Simulation summary

elementary step cyclo[C(CHCH2)CHCHCHCHCH]* + O* -> cyclo[C(CHCH)CHCHCHCHCH]* + OH* on the Ru(10-11) surface by harmonic transition-state theory on RPBE//rev-vdW-DF2 → log10 of the forward reaction rate per site in s⁻¹ at unit coverages and 200 °C -1.6, log10 of the forward reaction rate per site in s⁻¹ at unit coverages and 300 °C 1.0, log10 of the forward reaction rate per site in s⁻¹ at unit coverages and 400 °C 2.9, log10 of the backward rate constant in site⁻¹ s⁻¹ at 300 °C and unit coverages 4.5
the reaction Al(iPr-amd)(CH3)* → Al(CH3)* + iPr-amd* on Al/Co-terminated CoAl(110), iPr-amd: N,N'-diisopropylacetamidinate by harmonic transition-state theory on RPBE//rev-vdW-DF2 → lg(k_fwd/s⁻¹) at 200 °C -0.9, lg(k_fwd/s⁻¹) at 300 °C 1.1, lg(k_fwd/s⁻¹) at 400 °C 2.6, log10 of the backward rate constant in site⁻¹ s⁻¹ at 300 °C and unit coverages 5.5
dissociation of adsorbed CH3CCH into adsorbed CH2CCH and an adsorbed H atom on Si-terminated IrSi(011) (axes b < a < c) by harmonic transition-state theory on RPBE//rev-vdW-DF2 → lg(k_fwd/s⁻¹) at 200 °C 2.2, lg(k_fwd/s⁻¹) at 300 °C 4.0, lg(k_fwd/s⁻¹) at 400 °C 5.3, log10 of the backward rate constant in site⁻¹ s⁻¹ at 300 °C and unit coverages 9.6, log10 of the reactive uptake coefficient per gas-surface collision at T = 300 °C -3.1
the reaction CH3CH2CHCH2* → CH3CHCHCH2* + H* on Ir(211) by harmonic transition-state theory on rev-vdW-DF2 (remark: this method missed its lab check on barriers) → lg(k_fwd/s⁻¹) at 200 °C 11.7, lg(k_fwd/s⁻¹) at 300 °C 11.9, lg(k_fwd/s⁻¹) at 400 °C 12.0, log10 of the backward rate constant in site⁻¹ s⁻¹ at 300 °C and unit coverages 3.7, log10 of the reactive uptake coefficient per gas-surface collision at T = 300 °C 0.0
RhF dissociation step (RhF(a) → Rh(a) + F(a)) on Rh(111) with an existing nitrogen adlayer of 6.0 atoms/nm², 1.01 nm² surface supercell by harmonic transition-state theory on r²SCAN+rVV10//rev-vdW-DF2 (remark: the same calculation in rev-vdW-DF2 missed its lab check on clean surfaces' barriers; the layer has a lower arrangement that the search missed; the slab's lower magnetic state isn't used) → lg(k_fwd/s⁻¹) at 200 °C 4.6, lg(k_fwd/s⁻¹) at 300 °C 6.0, lg(k_fwd/s⁻¹) at 400 °C 6.9, log10 of the backward rate constant in site⁻¹ s⁻¹ at 300 °C and unit coverages 8.7
loss of one H atom from adsorbed CH3CHC to the Al/Sc-terminated Al3Sc(111) surface, leaving CH2CHC* and H* by harmonic transition-state theory on RPBE//rev-vdW-DF2 → lg(k_fwd/s⁻¹) at 200 °C 3.4, lg(k_fwd/s⁻¹) at 300 °C 4.9, lg(k_fwd/s⁻¹) at 400 °C 6.0, log10 of the backward rate constant in site⁻¹ s⁻¹ at 300 °C and unit coverages 9.3
surface reaction MoO2Cl2(ads) + SiH3(ads) → MoO2Cl(ads) + SiH3Cl(ads) on Si-terminated tetragonal MoSi2(112) by harmonic transition-state theory on RPBE//rev-vdW-DF2 (remark: only an estimate, as no saddle converged) → log10 of the forward reaction rate per site in s⁻¹ at unit coverages and 200 °C -18.6, log10 of the forward reaction rate per site in s⁻¹ at unit coverages and 300 °C -13.0, log10 of the forward reaction rate per site in s⁻¹ at unit coverages and 400 °C -9.1
the reaction CH3C(CH2)NH* → CH3C(CH2)N* + H* on Cu(111) by harmonic transition-state theory on optB88-vdW//rev-vdW-DF2 (remark: the same calculation in rev-vdW-DF2 missed its lab check on barriers) → lg(k_fwd/s⁻¹) at 200 °C -3.6, lg(k_fwd/s⁻¹) at 300 °C -0.8, lg(k_fwd/s⁻¹) at 400 °C 1.3, log10 of the backward rate constant in site⁻¹ s⁻¹ at 300 °C and unit coverages 4.0
dissociation of adsorbed SiH3N(CH3)2 into adsorbed SiH2N(CH3)2 and H on Mo(321) by harmonic transition-state theory on rev-vdW-DF2 (remark: this method missed its lab check on barriers; it probably has a faster way to split) → lg(k_fwd/s⁻¹) at 200 °C 13.0, lg(k_fwd/s⁻¹) at 300 °C 13.1, lg(k_fwd/s⁻¹) at 400 °C 13.1, log10 of the backward rate constant in site⁻¹ s⁻¹ at 300 °C and unit coverages 5.9, log10 of the reactive uptake coefficient per gas-surface collision at T = 300 °C 0.0
the reaction Hf(Cp)* → Hf(cyclo[CCHCHCHCH])* + H* on Si-terminated HfSi(210) (axes b < c < a) by harmonic transition-state theory on RPBE//rev-vdW-DF2 → lg(k_fwd/s⁻¹) at 200 °C 2.6, lg(k_fwd/s⁻¹) at 300 °C 4.3, lg(k_fwd/s⁻¹) at 400 °C 5.5, log10 of the backward rate constant in site⁻¹ s⁻¹ at 300 °C and unit coverages 10.5
the reaction CN* → C* + N* on Al/Ni-terminated NiAl(110) by harmonic transition-state theory on optB88-vdW//rev-vdW-DF2 (remark: the same calculation in rev-vdW-DF2 missed its lab check on barriers) → lg(k_fwd/s⁻¹) at 200 °C -7.0, lg(k_fwd/s⁻¹) at 300 °C -3.6, lg(k_fwd/s⁻¹) at 400 °C -1.2, log10 of the backward rate constant in site⁻¹ s⁻¹ at 300 °C and unit coverages -2.0
the reaction RuCl4* → RuCl3* + Cl* on Al-terminated RuAl(100) by harmonic transition-state theory on r²SCAN+rVV10//rev-vdW-DF2 (remark: the same calculation in rev-vdW-DF2 missed its lab check on barriers; may be bound too weakly, as this method favours another spin) → lg(k_fwd/s⁻¹) at 200 °C 7.1, lg(k_fwd/s⁻¹) at 300 °C 8.2, lg(k_fwd/s⁻¹) at 400 °C 8.9, log10 of the reactive uptake coefficient per gas-surface collision at T = 300 °C 0.0
Ti(NH2)_ads → Ti_ads + NH2_ads step on the N/Ti-terminated TiN(100) surface by harmonic transition-state theory on optB88-vdW//rev-vdW-DF2 (remark: the same calculation in rev-vdW-DF2 missed its lab check on barriers) → lg(k_fwd/s⁻¹) at 200 °C -3.8, lg(k_fwd/s⁻¹) at 300 °C -1.0, lg(k_fwd/s⁻¹) at 400 °C 1.0, log10 of the backward rate constant in site⁻¹ s⁻¹ at 300 °C and unit coverages 10.5
elementary step Pt(CH3)* → Pt* + CH3* on the Si termination of PtSi(011) (cell with b < a < c) by harmonic transition-state theory on RPBE//rev-vdW-DF2 (remark: the barrier may be too low, as DFT didn't follow the whole path; an earlier saddle may be higher) → lg(k_fwd/s⁻¹) at 200 °C 7.0, lg(k_fwd/s⁻¹) at 300 °C 7.8, lg(k_fwd/s⁻¹) at 400 °C 8.4, log10 of the backward rate constant in site⁻¹ s⁻¹ at 300 °C and unit coverages 6.7
Mo((CH3)3CNH2)(NH)* dissociation to Mo(NH)* + (CH3)3CNH2* on β-Mo2N(001) (Mo/N-terminated) by harmonic transition-state theory on r²SCAN+rVV10//rev-vdW-DF2 (remark: the same calculation in rev-vdW-DF2 missed its lab check on barriers; no saddle, and the path may rise further) → lg(k_fwd/s⁻¹) at 200 °C 8.4, lg(k_fwd/s⁻¹) at 300 °C 9.0, lg(k_fwd/s⁻¹) at 400 °C 9.5
dissociation of adsorbed SiI3N(CH3)2 into SiI2N(CH3)2* and I* on Si-terminated C54 TiSi2(111) by harmonic transition-state theory on r²SCAN+rVV10//rev-vdW-DF2 (remark: the same calculation in rev-vdW-DF2 missed its lab check on barriers) → lg(k_fwd/s⁻¹) at 200 °C 8.1, lg(k_fwd/s⁻¹) at 300 °C 8.8, lg(k_fwd/s⁻¹) at 400 °C 9.3, log10 of the backward rate constant in site⁻¹ s⁻¹ at 300 °C and unit coverages -1.7, log10 of the reactive uptake coefficient per gas-surface collision at T = 300 °C -2.4
reaction Al(CH3CH(CH2)CH3)(Cp)* → Al(CH3CH(CH2)CH3)* + (Cp)* on Al-terminated θ-CuAl2(001) by harmonic transition-state theory on optB88-vdW//rev-vdW-DF2 (remark: the same calculation in rev-vdW-DF2 missed its lab check on barriers; a bond is so stretched that an adsorbate may be little more than its pieces; the path may not begin at the reactant's pose; no saddle was found on the path) → lg(k_fwd/s⁻¹) at 200 °C 13.0, lg(k_fwd/s⁻¹) at 300 °C 13.1, lg(k_fwd/s⁻¹) at 400 °C 13.1
the reaction CH2* → CH* + H* on Si-terminated CoSi2(111) by harmonic transition-state theory on r²SCAN+rVV10//rev-vdW-DF2 (remark: the same calculation in rev-vdW-DF2 missed its lab check on barriers) → lg(k_fwd/s⁻¹) at 200 °C -5.0, lg(k_fwd/s⁻¹) at 300 °C -1.8, lg(k_fwd/s⁻¹) at 400 °C 0.4, log10 of the backward rate constant in site⁻¹ s⁻¹ at 300 °C and unit coverages 3.3
SiBrN(CH3)2(ads) → N(CH3)2(ads) + SiBr(ads) on NbSi2(10-12) with Si termination by harmonic transition-state theory on rev-vdW-DF2 (remark: this method missed its lab check on barriers) → lg(k_fwd/s⁻¹) at 200 °C 9.2, lg(k_fwd/s⁻¹) at 300 °C 10.0, lg(k_fwd/s⁻¹) at 400 °C 10.5, log10 of the backward rate constant in site⁻¹ s⁻¹ at 300 °C and unit coverages 6.8
reaction Ta(N(CH3)2)3(NH)* → Ta(HN(CH3)2)(N(CH3)2)2N* on N-terminated ε-TaN(10-11) by harmonic transition-state theory on rev-vdW-DF2 (remark: this method missed its lab check on barriers) → lg(k_fwd/s⁻¹) at 200 °C -0.2, lg(k_fwd/s⁻¹) at 300 °C 2.2, lg(k_fwd/s⁻¹) at 400 °C 3.8, lg(k_rev/s⁻¹) at 300 °C 4.8
breakdown of W(OH)Cl4 already adsorbed on tungsten (110) into WCl4* and OH* by harmonic transition-state theory on optB88-vdW//rev-vdW-DF2 (remark: the same calculation in rev-vdW-DF2 missed its lab check on barriers) → lg(k_fwd/s⁻¹) at 200 °C 11.6, lg(k_fwd/s⁻¹) at 300 °C 11.9, lg(k_fwd/s⁻¹) at 400 °C 12.1, log10 of the backward rate constant in site⁻¹ s⁻¹ at 300 °C and unit coverages 7.1
surface reaction WF6(ads) + SiH3(ads) → WF5(ads) + SiH3F(ads) on Si-terminated tetragonal WSi2(112) by harmonic transition-state theory on r²SCAN+rVV10//rev-vdW-DF2 (remark: the same calculation in rev-vdW-DF2 missed its lab check on barriers; only an estimate, as no saddle converged) → log10 of the forward reaction rate per site in s⁻¹ at unit coverages and 200 °C 4.7, log10 of the forward reaction rate per site in s⁻¹ at unit coverages and 300 °C 5.8, log10 of the forward reaction rate per site in s⁻¹ at unit coverages and 400 °C 6.6, log10 of the backward rate constant in site⁻¹ s⁻¹ at 300 °C and unit coverages 7.3
the reaction SiH3F* → SiH2F* + H* on Si-terminated Mo3Si(110) by harmonic transition-state theory on rev-vdW-DF2 (remark: this method missed its lab check on barriers; no saddle was found on the path) → lg(k_fwd/s⁻¹) at 200 °C 9.8, lg(k_fwd/s⁻¹) at 300 °C 10.5, lg(k_fwd/s⁻¹) at 400 °C 10.9, log10 of the reactive uptake coefficient per gas-surface collision at T = 300 °C 0.0
reaction CO* → C* + O* on Ru/Si-terminated CsCl-type RuSi(110) by harmonic transition-state theory on RPBE//rev-vdW-DF2 (remark: a much lower path may exist) → lg(k_fwd/s⁻¹) at 200 °C -22.9, lg(k_fwd/s⁻¹) at 300 °C -16.8, lg(k_fwd/s⁻¹) at 400 °C -12.5, log10 of the backward rate constant in site⁻¹ s⁻¹ at 300 °C and unit coverages -1.0, log10 of the reactive uptake coefficient per gas-surface collision at T = 300 °C -20.8
the reaction SiH3N(C(CH3)(NCH(CH3)2))(CH(CH3)2)* → iPr-amd* + SiH3* on Co/Si-terminated CoSi(100), iPr-amd: N,N'-diisopropylacetamidinate by harmonic transition-state theory on r²SCAN+rVV10//rev-vdW-DF2 (remark: the same calculation in rev-vdW-DF2 missed its lab check on barriers; a lower path, on which other bonds change too, may exist; it probably has a faster way to split; the slab's lower magnetic state isn't used) → lg(k_fwd/s⁻¹) at 200 °C -5.6, lg(k_fwd/s⁻¹) at 300 °C -2.4, lg(k_fwd/s⁻¹) at 400 °C -0.2, log10 of the backward rate constant in site⁻¹ s⁻¹ at 300 °C and unit coverages -8.3, log10 of the reactive uptake coefficient per gas-surface collision at T = 300 °C 0.0
dissociation of adsorbed CFO into adsorbed CF and O on Co(0001) by harmonic transition-state theory on rev-vdW-DF2 (remark: this method missed its lab check on barriers) → lg(k_fwd/s⁻¹) at 200 °C 3.1, lg(k_fwd/s⁻¹) at 300 °C 4.7, lg(k_fwd/s⁻¹) at 400 °C 5.9, log10 of the backward rate constant in site⁻¹ s⁻¹ at 300 °C and unit coverages 0.0
reaction TiCpCl* → Ti(Cp)* + Cl* on Al-terminated Al3Ti(110) by harmonic transition-state theory on rev-vdW-DF2 (remark: this method missed its lab check on barriers) → lg(k_fwd/s⁻¹) at 200 °C 8.8, lg(k_fwd/s⁻¹) at 300 °C 9.6, lg(k_fwd/s⁻¹) at 400 °C 10.1, log10 of the backward rate constant in site⁻¹ s⁻¹ at 300 °C and unit coverages 10.3
the reaction CH3NHCH* → CH3NHC* + H* on Si-terminated MnP-type RhSi(011) (axes b < a < c) by harmonic transition-state theory on r²SCAN+rVV10//rev-vdW-DF2 (remark: the same calculation in rev-vdW-DF2 missed its lab check on barriers) → lg(k_fwd/s⁻¹) at 200 °C -1.4, lg(k_fwd/s⁻¹) at 300 °C 1.2, lg(k_fwd/s⁻¹) at 400 °C 3.0, log10 of the backward rate constant in site⁻¹ s⁻¹ at 300 °C and unit coverages 5.0